SrUO4 (R-3m) was studied in HSE06 hybrid DFT, where its unit-cell edge length a equals 3.912 Å, its lattice constant c equals 18.38 Å, its density equals 7.968 g/cc, its mean NN distance equals 2.159 Å and its minimum interatomic distance equals 1.938 Å. When SrUO4 (R-3m) is measured, a = 3.99, c = 18.37 Å. A neutral Ru vacancy (next to 2 Ge, 2 Mo, 4 Ru and 6 Si) in Mo2Ru3Si3Ge2 (P2/m) (30-atom cell) was studied in DFT (PBEsol), where its DOS within ~0.4 eV of E$_F$ equals 0.601 states/eV per atom. Within DFT (PBEsol), a (110) thin film of intermetallic EuIn$_4$ (ca. 9 Å thick, outermost indium exchanged for magnesium) is found to have a calculated band-gap energy of 0.00 eV. A Cl dopant on a Se site (ClSe) in Po$_2$Bi$_2$Se (R$\bar{3}$m, No. 166) (substitution level 1/7) was studied in r2SCAN+D3(BJ), where its unit-cell edge length a equals 4.398 Å, its lattice constant c equals 30.77 Å, its mean distance between the dopant and its 6 nearest neighbours equals 3.202 Å and its relative variation of the volume per atom equals 0.207 %.